trigonal Hf2VS3Te3 (space group P3m1), in the unit cell of Hf2NbS3Te3; rVV10+SOC; net magnetization 0.14 μB per atom
monoclinic Na4H2O2BrCl (space group Pm); OFR2; mixing energy relative to Na2HOCl and Na2HOBr in the P21/m structure 4.594 meV atom⁻¹
rhombohedral Li4SrP2 (space group R-3m); DFT (PBEsol); formation energy per atom -0.85 eV per atom
chalcopyrite AgAlS2 (space group I-42d), at 1.5 GPa; r2SCAN+D3(BJ) (remark: without LO-TO splitting); maximum zone-center phonon frequency (no LO-TO splitting) 464 1/cm
half-Heusler MgPtSb; DFT (r2SCAN) (remark: without LO-TO splitting); maximum zone-center phonon frequency (no LO-TO splitting) 239 1/cm
cubic IrCuAl2 (space group Fm-3m); HISS; DOS within ~0.2 eV of EF 0.279 states/eV per atom; average vF 10.52 10⁵ m/s; Hill shear modulus 61.93 GPa; Young's modulus (Voigt–Reuss–Hill average) 167.5 GPa; elastic constant C11 219.6 GPa; elastic constant C12 174.1 GPa
hexagonal NbRu5 (space group P-62m); DFT (PBEsol); V/N 14.0 Å^3/atom
orthorhombic K2NaLiTeSe (space group I2_12_12_1); hybrid DFT (HSE06); calculated band-gap energy 3.10 eV
cubic NiAlGe (space group F-43m), +1.6% axial strain in the [110] direction; HSEsol; calculated band-gap energy 0.00 eV
trigonal Li2SnF6 (lithium hexafluorostannate) (space group P-31m); vdW-DF2; calculated band-gap energy 4.55 eV
rhombohedral FeIr4 (space group R-3m); BLYP; net magnetization 0.52 μB per atom
CaRuO4 (space group I41/a), +0.5% biaxial strain in the (001) plane; MACE-MPA-0 (machine-learned potential) (remark: without LO-TO splitting); maximum zone-center phonon frequency (no LO-TO splitting) 761 1/cm
rhombohedral AgIn2BiI6 (space group R3); DFT (PBEsol); total (electronic + ionic) dielectric constant 19.2
trigonal GaAl3As2Sb2 (space group P3m1), sheared by +3.38% between the [0001] and [11-20] axes; HISS+SOC; calculated smallest valence-to-conduction band gap at the same k-point 0.512 eV; elastic strain energy 3.063 meV atom⁻¹; stress in shear 1.129 GPa
trigonal SnPtS2Te2 (space group P3m1); DFT (LDA); DOS within ~0.2 eV of EF 0.421 states/eV per atom
tetragonal Au5SiSb (space group P4/mmm); MACE-MPA-0 (machine-learned potential); Hill shear modulus 11.86 GPa; Young's modulus (Voigt–Reuss–Hill average) 34.24 GPa; elastic constant C11 119.6 GPa; elastic constant C12 93.18 GPa; elastic constant C13 93.17 GPa; elastic constant C33 120.0 GPa
Ba3CoN2O (space group P4/mmm); DFT (r2SCAN); net magnetization 0.42 μB per atom
LaCo3Pd2 (space group Cmmm), -3% uniaxial strain along [010]; hybrid DFT (HSE06) (remark: doubtful: the cells may be in different spin or electronic states, so their differences needn't come from the stated change); DOS within ~0.2 eV of EF 0.354 states/eV per atom; degree of spin polarisation around EF -27.81 %; maximum atom-resolved spin moment 2.156 μB; elastic strain energy -4.670 meV atom⁻¹; stress along the uniaxial loading direction (positive for tension) -2.421 GPa
trigonal ZrNb2ReS8 (space group P3m1), -0.8% biaxial strain parallel to (0001); HSE06+D3(BJ) (remark: doubtful); V/N 18.3 Å^3/atom
tetragonal yttrium disilicide; DFT (r2SCAN) (remark: without LO-TO splitting); maximum zone-center phonon frequency (no LO-TO splitting) 425 1/cm
tetragonal MgCu2SnSe4 (space group I-4); r2SCAN50; calculated band-gap energy 3.92 eV
KHSe (space group R3m); DFT (r2SCAN) (remark: without LO-TO splitting); maximum zone-center phonon frequency (no LO-TO splitting) 2371 1/cm
tetragonal Rb2PdF5 (space group P4/mmm); HSE12s; V/N 19.8 Å^3/atom
orthorhombic RbAuO2 (space group Cmcm); PBEsol+D3(BJ) (remark: doubtful: it relaxed to a cell whose proportions differ from the given one's by over 8%); calculated smallest valence-to-conduction band gap at the same k-point 1.680 eV
rhombohedral PdPtBr6 (space group R-3); hybrid DFT (HSE06) (remark: doubtful: a missing or small moment may come from starting with too little spin, or none); frequency of the lowest Γ-point optical mode (negative values denote imaginary frequencies) -39.25 1/cm
tetragonal CsKNa2Se2 (space group P4mm); PET-OMat-S (machine-learned potential) (remark: without LO-TO splitting); maximum zone-center phonon frequency (no LO-TO splitting) 190 1/cm
orthorhombic Cs3TaTe2Po2 (space group Fmm2); r2SCAN+rVV10; reciprocal of the direction-averaged inverse hole effective mass 0.961 m₀
corundum vanadium sesquioxide (space group R-3c); MACE-MPA-0 (machine-learned potential) (remark: doubtful: it relaxed to a cell whose proportions differ from the given one's by over 8%); frequency of the lowest Γ-point optical mode (negative values denote imaginary frequencies) 159.4 1/cm
monoclinic Ti3TaAl4 (space group C2); DFT (r2SCAN); lattice parameter a 9.422 Å; b 5.051 Å; c 5.687 Å; crystallographic density Dx 5.519 g/cm^3; mean NN distance 2.703 Å; ∠(a, c) of the conventional cell 105.9 degrees
rhombohedral InGa4Sb3As2 (space group R3m); DFT (r2SCAN) (remark: without LO-TO splitting); maximum zone-center phonon frequency (no LO-TO splitting) 248 1/cm
GaAl2B2Sb5 (space group R3m); PET-OMat-S (machine-learned potential) (remark: without LO-TO splitting); maximum zone-center phonon frequency (no LO-TO splitting) 559 1/cm
monoclinic Te5Se3O16 (space group Pm); SCAN+rVV10; average electron effective mass 0.97 m₀